| crystal | space group | case | method | result |
|---|---|---|---|---|
| In$_{3}$GaAl$_{2}$N$_{6}$ | Cm | (001) biaxial strain, ε$_{∥}$ = +2.4%, ε$_{⊥}$ = 0 | PBEsol | theoretical smallest direct gap 0.735 eV |
| WMoO$_{6}$ | P2$_{1}$ | biaxial ε$_{∥}$ = +1.6%, (001) plane | PBEsol | elastic strain energy 1.033 meV per atom; average of the two in-plane principal stresses (tension taken as positive) 0.498 GPa |
| Fe$_{2}$Co$_{3}$Ni$_{3}$ | P4mm | uniaxial strain ε = +1% along [001] | r2SCAN | theoretical band-gap energy 0.0 eV |
| In$_{3}$Ga$_{3}$WO$_{12}$ | R3 | biaxial ε$_{∥}$ = -2%, (0001) plane | PET-OMat-S (machine-learned potential) | elastic strain energy 4.636 meV per atom; average of the two in-plane principal stresses (tension taken as positive) -3.251 GPa |